Computed values

- non-crystalline HfO₂ with 6.7 surface OH groups per square nanometer, reaction C4H11O3Si* + H2O → Si(nBu)(OH)3 + OH* at a full inhibitor layer of butyltrihydroxysilane (bound by Si(nBu)(OH)3 + OH* → SiC4H11O3* + H2O; 4.2 per nm²), 1.19 nm² supercell: optB88-vdW//r²SCAN+rVV10 (remark: r2SCAN+rVV10 missed its lab check on layers' densities and losses; a higher saddle may lie on the way; a lower path may exist; one patch of a glass that a learned potential made; the reference surface relaxed to a lower form) barrier height measured from the adsorbed state 1.04 eV, ΔETS (vs. separated reactants) 0.15 eV
- (101) face of α-cristobalite (SiO₂) bearing 4.9 NH₂ groups per square nanometer, tetrakis(ethylmethylamido)hafnium adsorbed, 1.63 nm² supercell: optB88-vdW//r²SCAN+rVV10 (remark: not checked against measurements; the slab has a lower form; the surface is metastable, as it has a lower form) adsorption energy for molecular (undissociated) adsorption, negative if favorable -1.12 eV
- clean W(110) surface, reaction C6H5S* + H2O → PhSH + OH* at a full inhibitor layer of benzenethiol (bound by PhSH → C6H5S* + ½ H2; 2.0 per nm²), 1.48 nm² supercell: optB88-vdW//r²SCAN+rVV10 (remark: r2SCAN+rVV10 missed its lab check on layers' densities and losses) barrier height measured from the adsorbed state 0.92 eV, ΔETS (vs. separated reactants) 0.61 eV, ΔEr for forming the adsorbed products from the non-interacting reactants 0.39 eV, reaction energy including product desorption, relative to the separated reactants 2.93 eV, ΔE, separated reactants → separated products, annealed surface 2.73 eV, desorption energy E_des of the gas-phase product 2.54 eV
- clean Co(0001) surface, reaction Mo(NtBu)2(NMe2)2 → C12H29MoN4* + H* (by C-H scission; Mo(NtBu)2(NMe2)2 = bis(tert-butylimido)bis(dimethylamido)molybdenum), lateral cell area 1.47 nm², under 10 Pa of gas: transition-state theory on optB88-vdW//r²SCAN+rVV10 (remark: r2SCAN+rVV10 missed its lab check on sticking probabilities; with estimated vibrations) log k (base 10, k in s⁻¹) for the surface reaction from the adsorbed state at 250 °C 6.7
- clean Cu(100) surface, reaction HfCp(NMe2)3 → Hf(C5H5)(NMe2)2* + NMe2* (HfCp(NMe2)3 = (cyclopentadienyl)tris(dimethylamido)hafnium), lateral cell area 1.01 nm², under 10 Pa of gas: transition-state theory on rev-vdW-DF2//r²SCAN+rVV10 (remark: this method missed its lab check on sticking probabilities; crowded by its periodic images) log kb (base 10, backward reaction, s⁻¹) at 250 °C 2.9
- hydroxylated monoclinic ZrO2(-111), with 4.5 bridging OH per nm², carrying the product of O-H* + MoO2(acac)2 → O-MoO2(acac)* + Hacac, H2 adsorbed, lateral cell area 1.33 nm², under 10 Pa of gas: transition-state theory on optB88-vdW//r²SCAN+rVV10 (remark: not checked against measurements) lg θeq for molecular adsorption at 250 °C, with no reactions considered -7.8
- bare TiN(100) slab, bis(ethylcyclopentadienyl)ruthenium adsorbed on a full inhibitor layer of octylphosphonic acid (bound by OctPO3H2 → PC8H18O3* + ½ H2; 5.0 per nm²), less one molecule per cell,, 1.78 nm² supercell: r²SCAN+rVV10 (remark: not checked against measurements; its electronic state is in doubt) adsorption energy for molecular (undissociated) adsorption, negative if favorable -0.59 eV
- amorphous Si3N4 with 4.3 NH2 and 4.3 NH per nm², carrying the product of N-H* + Ru(acac)2(CO)2 → N-Ru(acac)(CO)2* + Hacac, reaction Ru(acac)(CO)2* + H2 → RuH(CO)2* + Hacac, 2.33 nm² cell, gas at 10 Pa: transition-state theory on HSE06-D3(BJ)//r²SCAN+rVV10 (remark: not checked against measurements; its edge-sharing tetrahedra may be unusually reactive; one patch of a glass that a learned potential made; the precursor's own reaction is doubtful; the slab has a lower form) Arrhenius activation energy referenced to the adsorbed state at 250 °C 0.97 eV, log k (base 10, k in s⁻¹) for the surface reaction from the adsorbed state at 250 °C 3.2, log kb (base 10, backward reaction, s⁻¹) at 250 °C 6.3, log10 of the reactive sticking coefficient at 250 °C -8.9
- H-terminated Si₀.₅Ge₀.₅(100)-(2×1) (one H per dimer atom), reaction PH2(tBu) → PH2* + tBu* (opening one of the surface's Si-Ge bonds; PH2(tBu) = (tert-butyl)phosphine), 1.22 nm² supercell: HSE06-D3(BJ)//r²SCAN+rVV10 (remark: not checked against measurements; one random arrangement of the alloy) reaction energy with the products still adsorbed and the surface annealed, referenced to the separated reactants -0.38 eV
- (0001) facet of wurtzite-type ZnO bearing 5.6 bridging hydroxyl (OH) groups per square nanometer, reaction SiMe3(NMe2) → SiMe3* + NMe2* (SiMe3(NMe2) = (dimethylamino)trimethylsilane), lateral cell area 1.08 nm², under 10 Pa of gas: transition-state theory on optB88-vdW//r²SCAN+rVV10 (remark: r2SCAN+rVV10 missed its lab check on sticking probabilities; a lower path may exist; an unconfirmed saddle; includes a rearrangement of the surface; the polar slab has an unscreened field; the saddle may be that of another motion; with estimated vibrations) log k (base 10, k in s⁻¹) for the surface reaction from the adsorbed state at 250 °C 6.4, log10 of the forward rate per site in s⁻¹ at 250 °C, ignoring the reverse reaction -0.8
- clean Ru(0001) surface, reaction Ru(tmm)(CO)3 → Ru(tmm)(CO)2* + CO* (Ru(tmm)(CO)3 = tricarbonyl(trimethylenemethane)ruthenium) at a full inhibitor layer of 1,3-diisopropylimidazol-2-ylidene (bound by IiPr → C9H15N2* + ½ H2; 1.9 per nm²), lateral cell area 1.57 nm², under 10 Pa of gas: transition-state theory on optB88-vdW//r²SCAN+rVV10 (remark: not checked against measurements; a higher saddle may lie on the way; a spectator ligand has slipped on or left its metal; from a constrained structure, not a true saddle; the inhibitors move aside, over an unknown barrier; the product can fall back, so it assumes a further step that takes 1 s; with estimated vibrations) log10 of the site-normalized net reaction rate in s⁻¹ at 150 °C, with competing channels neglected -18.4, log10 of the site-normalized net reaction rate in s⁻¹ at 250 °C, with competing channels neglected -16.5, log10 of the site-normalized net reaction rate in s⁻¹ at 350 °C, with competing channels neglected -16.1
- disordered RuO₂/Ru(0001) with 3.8 OH nm⁻², a stand-in for ruthenium's native oxide, reaction C4H9S* + H2 → BuSH + H* at a full inhibitor layer of butanethiol (bound by BuSH + OH* → C4H9S* + H2O; 3.8 per nm²), 1.57 nm² supercell: optB88-vdW//r²SCAN+rVV10 (remark: r2SCAN+rVV10 missed its lab check on layers' densities and losses; its electronic state is in doubt; one patch of a glass that a learned potential made; other bonds change too) reaction energy including product desorption, relative to the separated reactants 1.85 eV